Compound & Symmetry & System & Theory & Remark & Result \\
\hline
Si (silicon) & - & $\mathrm{C_{Si}}$–$\mathrm{V_{Si}}$ complex, charge +1, spin 1/2, about C3v symmetry, nucleus: C with 3 Si at 1.91 Å, part of the defect and with the most spin & PBEsol on HSE06 geometries & sensitive to the k-mesh & isotropic ¹³C hyperfine coupling a 30.7 MHz; axial ¹³C hyperfine coupling b (A∥ = a + 2b) 26.7 MHz; net spin on the atom (in its Voronoi cell) 0.309 electrons \\
4H-silicon carbide & - & $\mathrm{Mg_{Si}}$–$\mathrm{H_{i}}$ complex, 4H polytype, charge 0, spin 1/2, on the quasi-cubic site of Si, about C1 symmetry, nucleus: C with 4 Si at 1.88 to 1.90 Å, 2.84 Å from the atom with the most spin & HSE06 & - & isotropic ¹³C hyperfine coupling a 12.3 MHz; axial ¹³C hyperfine coupling b (A∥ = a + 2b) 10.5 MHz; net spin on the atom (in its Voronoi cell) 0.091 electrons; net s spin on the atom (in its PAW sphere) 0.004 electrons; net p spin on the atom (in its PAW sphere) 0.057 electrons \\
diamond (carbon) & - & point defect $\mathrm{Cl_{C}}$, charge -2, spin 1/2, about Cs symmetry, nucleus: C with 4 C at 1.54 to 1.56 Å, 2.55 Å from the atom with the most spin, mean of 2 alike & PBEsol on HSE06 geometries & - & isotropic ¹³C hyperfine coupling a 8.50 MHz; axial ¹³C hyperfine coupling b (A∥ = a + 2b) 0.86 MHz; net spin on the atom (in its Voronoi cell) 0.008 electrons \\
monoclinic ZrO2 & P21/c & interstitial C, charge +1, spin 1/2, about C1 symmetry, nucleus: C with 2 O at 1.40 Å and 2 Zr at 2.34 to 2.39 Å, part of the defect and with the most spin & HSE06 & this charge is never the stable one & isotropic ¹³C hyperfine coupling a 112 MHz; axial ¹³C hyperfine coupling b (A∥ = a + 2b) 61.4 MHz; net spin on the atom (in its Voronoi cell) 0.569 electrons; net s spin on the atom (in its PAW sphere) 0.025 electrons; net p spin on the atom (in its PAW sphere) 0.306 electrons \\
alpha-Al2O3 & R-3c & C on Al's site next to a vacancy of Al, charge +2, spin 2, about C1 symmetry, nucleus: C with 3 O at 1.28 to 1.29 Å, part of the defect, 6.49 Å from the atom with the most spin & r2SCAN on HSE06 geometries & the ground state is unsure; in a test radical the isotropic part was over 25% off the all-electron value & isotropic ¹³C hyperfine coupling a -0.02 MHz; axial ¹³C hyperfine coupling b (A∥ = a + 2b) 0.20 MHz \\
low quartz (silica) & - & $\mathrm{C_{O}}$–$\mathrm{C_{Si}}$ complex, charge +1, spin 1/2, about C1 symmetry, nucleus: C with 2 O at 1.28 Å and 1 C at 1.45 Å, part of the defect, 1.45 Å from the atom with the most spin & HSE06 & - & isotropic ¹³C hyperfine coupling a -16.6 MHz; axial ¹³C hyperfine coupling b (A∥ = a + 2b) 8.39 MHz; net spin on the atom (in its Voronoi cell) 0.097 electrons; net s spin on the atom (in its PAW sphere) -0.001 electrons; net p spin on the atom (in its PAW sphere) 0.036 electrons \\
beta-silicon nitride & - & $\mathrm{C_{N}}$–$\mathrm{C_{Si}}$ complex, charge +2, spin 1/2, on the N site with 3 Si at a mean 1.73 Å, about Cs symmetry, nucleus: C with 1 N at 1.44 Å, 1 C at 1.47 Å and 1 Si at 1.95 Å, part of the defect and with the most spin & HSE06 & - & isotropic ¹³C hyperfine coupling a 118 MHz; axial ¹³C hyperfine coupling b (A∥ = a + 2b) 78.8 MHz; net spin on the atom (in its Voronoi cell) 0.765 electrons; net s spin on the atom (in its PAW sphere) 0.031 electrons; net p spin on the atom (in its PAW sphere) 0.429 electrons \\